binary-encounter-Bethe (BEB) theory on Hartree-Fock orbitals with an ωB97M-V threshold run on gaseous HfCpMe3, name: (cyclopentadienyl)trimethylhafnium (remark: not checked against measurements; Hartree-Fock's electronic state may differ from DFT's) finished: rate coefficient for ionization by electron impact (Maxwell–Boltzmann distribution, k_BT_e = 2 eV) = 8e-16 m³/s, rate coefficient for ionization by electron impact (Maxwell–Boltzmann distribution, k_BT_e = 3 eV) = 5.8e-15 m³/s, rate coefficient for ionization by electron impact (Maxwell–Boltzmann distribution, k_BT_e = 5 eV) = 3.5e-14 m³/s, rate coefficient for ionization by electron impact (Maxwell–Boltzmann distribution, k_BT_e = 10 eV) = 1.7e-13 m³/s